DFT results

Pd2Si in P-62m, Li migration by the vacancy mechanism, on Pd's site, paired with a vacancy of Pd | DFT (r2SCAN) | net atomic charge of Li from Bader analysis, lowest-energy state 0.87 e | magnetic moment of Li in the lowest-energy state 0 μ_B | relaxation volume in the lowest-energy state -6.2 Å3 | shortest Li-Si distance in the lowest-energy state 2.68 Å | shortest Li-Pd distance in the lowest-energy state 2.73 Å
reaction HfCl$_4$(g) + Si$_2$Cl$_6$(g) → Hf(SiCl$_3$)Cl$_3$(g) + SiCl$_4$(g) | ωB97M-V//ωB97X-D3(BJ) (remark: not checked against measurements) | Δ‡H at 298 K (singlet PES, referenced to separated reactants) 176.9 kJ/mol
ZrB$_2$ in P6/mmm, No. 191, Ca diffusing by the vacancy mechanism, occupying the Zr lattice site, associated with a missing Zr atom | DFT (r2SCAN) (remark: this method missed its lab check; may not be converged with the cell's size) | extrinsic diffusion activation energy (fixed vacancy concentration) 6.00 eV
hydroxylated rutile SnO$_2$(110) with 4.7 terminal and 4.7 bridging OH groups per nm², reaction O-H* + GaCl3 → O-GaCl2* + HCl (first ligand exchange), surface supercell of 1.29 nm² | r2SCAN+rVV10 (remark: this method missed its lab check on barriers; a lower path may exist; sensitive to the slab's thickness) | energy of the transition state above the separated reactants -0.68 eV | backward barrier from the adsorbed products 0.19 eV
bixbyite Sc$_2$O$_3$, Sc-site Zr, charge -1, on the Sc site with 6 O at 2.08 to 2.16 Å, atom: Zr with 6 O at 2.07 to 2.35 Å, part of the defect | HSE06 ΔSCF on r2SCAN geometries (remark: such values missed their lab check, which had only other elements) | Zr 3d BE shift referenced to the zirconium-on-scandium defect with charge +1 -2.23 eV
Ag_i in amorphous La$_2$Si$_2$O$_7$, defect charge 0, ensemble average over cells | HSE06 on r2SCAN geometries (remark: not checked against measurements; a learned potential made the glass) | energy barrier to migrate 10 Å from the most stable site 1.89 eV
adsorbate-free In$_2$O$_3$(111) in the bixbyite structure, O atom (bonded to Mo) of intact adsorbed MoO2Cl2, coverage = 0.56/nm2 | r2SCAN on r2SCAN+rVV10 geometries (remark: at best metastable, as a reacted form is lower; less sure, as electrons probably drifted into a level that the hole pulls down) | Bader atomic charge q(O) in the core-hole final state, hole charge counted -0.49 e | screening electrons gained by the adsorbate with the core hole (Bader count, which overstates charge transfer) 0.36
a-SiO_x with x = 1.75 (simulation cell: Si$_{40}$O$_{70}$), reaction Si-O + HCl → Si-Cl + H-O of one molecule with one Si-O bond, one site chosen for a low TS energy: bond length 1.65 Å, Si under attack bound to 3 O and 1 Si, departing O bound to 2 Si, ∠Si–O–Si = 146° | rev-vdW-DF2 on r2SCAN+rVV10 geometries (remark: the same calculation in r2SCAN+rVV10 missed its lab check on reaction energies; the glass is a bond-switching model) | reaction energy relative to the gas-phase molecule and the pristine glass (negative = exothermic) -0.09 eV
ZB GaAs, H interstitial defect paired with an As-on-Ga antisite defect, charge 0, spin 1/2, about C3v symmetry, nucleus: Ga with 4 As at 2.45 Å, 6.08 Å from the atom with the most spin, mean of 3 alike | PBEsol on HSE06 geometries (remark: this charge is never the stable one) | integrated spin magnetization in the atom's Voronoi volume 0.004 electrons
amorphous gallium-zinc oxide (5:1 Ga:Zn), O atom (neighbours Ga at 1.79 Å (which has 4 O), Zn at 1.94 Å (5 O), Ga at 1.97 Å (6 O)), non-defective cell, melt-quench realization 3 | DFT (r2SCAN) (remark: not checked against measurements; a learned potential made the glass) | initial-state O 1s core-level binding energy shift relative to the O average in the defect-free film -0.32 eV
Mg on Ga's site with added H near the interface of Al2O3 on GaN(0001), distance from interface 1 6.2 Å, within GaN, (0001) Ga-face in contact with Al$_2$O$_3$ | HISS (remark: one site in one model; shallow levels aren't counted) | stable charge from the valence band maximum to the conduction band minimum of GaN 0.00 e
wurtzite GaN in P63mc, O on N's site next to a vacancy of N, net spin 1 μB at charge +1 and 0 μB at charge 0 | DFT (r2SCAN) | configuration coordinate displacement ΔQ for the +1/0 transition 2.78 amu^½ Å | largest shift in atomic position between the relaxed +1 and 0 charge states 0.15 Å